DFT results

* Sn2S3Se (P-1): r2SCAN+D3(BJ)-ATM volume per atom 24.4 Å³/atom